DFT results

We ran r2SCAN+U on Cd₃Ni₃As₄O₁₆ (space group No. 14) and found that its net magnetization is 0.0 μB per atom.

When Sn₃S₄ (space group No. 12) is calculated with r2SCAN+rVV10, the net magnetization is 0.0 μB per atom.

When Ag3ZrTe4 (space group P-43m) is calculated with r2SCAN, the net magnetization is 0.0 μB per atom.

We ran r2SCAN on SnMnO₄ (space group No. 109) and found that its net magnetization is 0.0 μB per atom.